compound & system & theory & remark & ΔE$_{B}$(O 1s, initial state) with respect to the pristine-film O average [eV] & initial-state O 1s core-level binding energy shift relative to the same atom in the defect-free structure [eV] \\
\hline
amorphous InGaZnO4 (cooled at 3 K/ps) & O atom (bonded to 1 Ga and 2 Zn; 3.35 Å from the defect) at interstitial H (charge -1; as a hydroxyl; nearest metals Ga at 2.5 Å, Zn at 2.5 Å, In at 2.6 Å, In at 2.6 Å and Zn at 3.3 Å) & r2SCAN meta-GGA & not checked against measurements; a learned potential made the glass; it may ionize in a larger cell; metals trap two of the electrons, and in HSE06 such forms are almost never as stable as charge +1; without the cell's charged background, about 0.2 eV higher per unit of positive charge; with the core hole its sign may differ & -0.38 & -0.29 \\